Computed values

Calculations on Ti₂WCo intermetallic in No. 123 with r2SCAN yield a reflectivity for light of wavelength 450 nm of 53 %, a reflectivity for light of wavelength 550 nm of 54 %, a reflectivity for light of wavelength 633 nm of 55 % and a reflectivity for light of wavelength 650 nm of 55 %.

With r²SCAN+rVV10, we obtain for SnSbSe3 in P21/m a reflectivity for light of wavelength 450 nm of 48 %, a reflectivity for light of wavelength 550 nm of 48 %, a reflectivity for light of wavelength 633 nm of 49 % and a reflectivity for light of wavelength 650 nm of 49 %.

Calculations on Mn₂Am₂O₇ (manganese americium oxide) in No. 227 with r²SCAN+U yield a reflectivity for light of wavelength 450 nm of 19 %, a reflectivity for light of wavelength 550 nm of 19 %, a reflectivity for light of wavelength 633 nm of 12 % and a reflectivity for light of wavelength 650 nm of 10 %.

With r2SCAN, we obtain for Hf₆CuBi₂ intermetallic in No. 189 a reflectivity for light of wavelength 450 nm of 45 %, a reflectivity for light of wavelength 550 nm of 48 %, a reflectivity for light of wavelength 633 nm of 50 % and a reflectivity for light of wavelength 650 nm of 51 %.